Calculated properties

We ran rVV10 on Ga₄Se₃S (No. 186) ((0001) biaxial strain, ε = -2.4%) and found that its strain energy is 10.18 meV atom⁻¹ and its direction-averaged in-plane stress σip (positive for tension) is -2.853 GPa.

When AlBiO₂ (No. 12) is calculated with TM, the electronic density of states near the Fermi level (within about 0.4 eV) is 0.141 states/eV per atom.

When Sb₂Se₂Te (No. 160) (under uniaxial strain of -2.4% in the [1-100] direction) is calculated with LC-ωPBE, the theoretical minimum vertical band gap is 4.536 eV.

When YP₅ (No. 11) (under uniaxial strain of +0.8% in the [010] direction) is calculated with r2SCAN+D3(BJ)-ATM, the mean atomic volume is 20.2 Å³/atom.

We ran PET-OMat-S (machine-learned potential) on Mg₂Cu₃In (No. 65) and found that its E_f is -0.07 eV/atom.

When MnSnS4 (P2/m) is calculated with r2SCAN+rVV10, the lowest optical phonon frequency at Γ (imaginary shown as negative) is 106.2 cm-1.

We ran r2SCAN meta-GGA on AgScGeS₄ (No. 82) (same cell size and shape as AgAlGeS₄) and found that its lowest optical phonon frequency at Γ (imaginary shown as negative) is 42.41 cm-1.

When P₂Se₃ (No. 164) is calculated with rev-vdW-DF2, the B0 is 42 GPa.